TS for inward diffusion of H at Si-terminated ZrSi2(021), axes c < a < b, 1.6 H atoms/nm², between its most stable site on the surface and that up to 2.58 Å deep by rev-vdW-DF2 → height of H above the clean surface's top atoms -1.05 Å, distance from H to the nearest Si 1.63 Å, distance from H to the nearest Zr 2.05 Å, Bader charge of H -0.67 e